Simulation summary

strontium tungstate (space group P2_1/c) / r2SCAN shifted to the HSE06 gap / index of refraction along b at a wavelength of 589 nm 1.87 / refractive index n for 589 nm light polarised almost normal to the a–b plane 1.88 / refractive index at 589 nm for light polarized at 7° to a 1.93 [observed: SrWO4 (I41/a): refractive index 1.8618 (at 589 nm, in the basal plane)]
C10H14CoN8O2 (space group P-1) / r2SCAN+rVV10 shifted to the HSE06 gap / principal index of refraction at λ = 589 nm with vibration direction 17° from c 1.55 / refractive index at 589 nm for light polarized at 38° to a 1.60 / n(589 nm) at 10° from the b axis 1.81